First-principles data

pristine Mo(110), reaction AlMe2(OiPr) → C5H12AlO* + H* (by C-H scission; AlMe2(OiPr) = isopropoxodimethylaluminium), supercell area 1.12 nm², p$_{gas}$ = 10 Pa; transition-state theory on rev-vdW-DF2//r2SCAN+rVV10 (remark: this method missed its lab check on sticking probabilities; a lower path may exist; other bonds change too; with estimated vibrations); k$_{B}$ T² d ln k/dT for the reaction from the adsorbed state at 250 °C 0.22 eV; log10(k/s⁻¹) from the adsorbed state at 250 °C 10.6; lg(k$_{rev}$/s⁻¹), T = 250 °C 1.4; log10 γ (γ = reaction probability per collision) at 250 °C 0.0
LiSr$_{2}$Ge$_{3}$ (Fddd, No. 70), r²SCAN geometry, a < b < c setting; DFT-PBEsol; a-axis ρ₀λ figure of merit in the constant-mean-free-path approximation 123 ×10⁻¹⁶ Ω m²; ρλ along the b axis at constant λ 83.1 ×10⁻¹⁶ Ω m²; ρ₀λ product along c (constant mean free path approximation) 149 ×10⁻¹⁶ Ω m²; product of bulk resistivity and electron mean free path ρ$_{0λ}$ (constant λ, conductivity averaged over directions) 112 ×10⁻¹⁶ Ω m²